## w-aluminium nitride, Ti–O defect pair (TiAl–ON), charge -1, spin 3/2, about C1 symmetry, nucleus: Ti with 3 N at 2.06 to 2.21 Å and 1 O at 2.16 Å, part of the defect and with the most spin
HSE06 hybrid DFT results
remark: not checked against measurements
⁴⁷Ti QCC: -26.2 MHz
EFG asymmetry parameter η: 0.61

## amorphous 5:1:6 indium-gallium-zinc oxide, Zn atom (bonded to 4 O; 3.65 Å from the defect) at an O vacancy with one H 2.7 Å away (charge -1; as H on metal; the missing O was bonded to 1 In, 1 Ga and 1 Zn; the metals nearest to the vacant site are Ga at 1.6 Å, Zn at 1.7 Å, In at 2.3 Å, Zn at 3.2 Å and Zn at 3.7 Å)
r2SCAN meta-GGA results
remark: not checked against measurements; a learned potential made the glass; it may ionize in a larger cell; metals trap two of the electrons, and in HSE06 such forms are almost never as stable as charge +1; without the cell's charged background, about 0.2 eV higher per unit of positive charge; with the core hole its sign may differ
initial-state Zn 1s core-level binding energy shift relative to the Zn average in the defect-free film: -0.01 eV
defect-induced initial-state shift in the Zn 1s binding energy of the same atom: -0.17 eV